Formula & Case & Theory & Remark & Result \\
\hline
restructured form of adsorbate-free C54-TiSi$_2$(001) after adsorbing 3.8 S per nm² & 1.57 nm² cell & r²SCAN+rVV10 & a rebuilt layer, which a real surface needn't reach & mean Bader charge before the modification (surface Si bonded to 1 S of the added atoms) -0.63 e; mean Bader charge after the modification (surface Si bonded to 1 S of the added atoms) 0.01 e; mean length of the intact back bonds to Si, Ti before the modification (surface Si bonded to 1 S of the added atoms) 2.569 Å; mean length of the intact back bonds to Si, Ti after the modification (surface Si bonded to 1 S of the added atoms) 2.579 Å \\
Co(CO)$_4$(ads) on (Co,Si)-terminated CoSi(100) with CH$_3$(ads) already present at 5.1 nm⁻² & 1.17 nm² cell & optB88-vdW//rev-vdW-DF2 & the same calculation in rev-vdW-DF2 missed its lab check on clean surfaces; a pose with a barely broken bond is lower; an adsorbed state may be short-lived; it may split as it lands & adsorption energy (negative if bound) -2.46 eV \\
ZB GaAs & Ta on the Ga site, net spin 1 μB at charge +1 and 2 μB at charge 0 & HSE06 hybrid DFT & - & transition level above valence band (+1/0) 0.56 eV; transition level below conduction band (+1/0) 0.79 eV \\
interstitial-type O defect near the interface of a monoclinic HfO$_2$(001) layer on non-crystalline SiO$_2$ & 0.1 Å into the amorphous SiO2 from interface 2, bonded to 2 Si at charge 0, bonded to 2 Si at charge -2, Fermi level at the VBM of monoclinic HfO2, against O2 molecules & HSE06 hybrid DFT & one site in one model; the defect moves or rebonds away from this site; not checked against measurements & formation energy (charge 0) 1.68 eV \\
hydroxylated monoclinic ZrO$_2$($\bar{1}$11) surface (4.5 bridging OH/nm²) & surface Zr atom (bonded to 6 O and H; 1.3 Å below the adsorbate-free surface's top heavy atom) beside intact adsorbed SiH2I2, coverage 0.75 per nm² & PBEsol ΔSCF on r²SCAN+rVV10 geometries & its lab check passed, but had no case like this; its calibration, in a metal, may not carry over; at best metastable, as a reacted form is lower; a bond of the surface opens; less sure for a transition metal in a compound & core-level Zr 3d5/2 binding energy (from the vacuum level of the adsorbate-free surface, calibrated to one measured line) 185.91 eV \\
centrosymmetric orthorhombic (Pbcn) Hf$_{0.75}$Zr$_{0.25}$O$_2$ with Gd dopants on 6.25% of the metal sites and dopant-compensating vacancies on 1.56% of the O sites & stress-free, one quasi-random Hf23Zr7Gd2O63 cell & r²SCAN+rVV10 & - & volume per cation site 36.87 Å³ \\
BN in the cubic F-43m structure with 1.56% of the N atoms replaced by S (1.3×10²¹ cm⁻³) & periodic array of neutral dopants, at the undoped r2SCAN lattice, no spin-orbit coupling & HSE06 on r²SCAN geometries & this method missed its lab check & optical effective mass (undoped host with as many electrons in rigid bands) 0.407 m_e; unscreened plasma energy (undoped host with as many electrons in rigid bands) 2.12 eV \\
a single Al adatom at a B step (with a triangular microfacet) of Au(111) & - & transition-state theory on RPBE with r²SCAN+rVV10's prefactor & the same calculation in r2SCAN+rVV10 missed its lab check on barriers; the adatom is metastable, as it's lower once it enters or rearranges the surface; the prefactor is assumed, and may be tenfold off; only a scale, as the barrier is under 3 kT & rate per path of descending the step by exchange (25 °C) 3.3e+12 s⁻¹; rate per path of descending the step by exchange (100 °C) 3.4e+12 s⁻¹; rate per path of descending the step by exchange (250 °C) 3.4e+12 s⁻¹; rate per path of descending the step by exchange (400 °C) 3.5e+12 s⁻¹ \\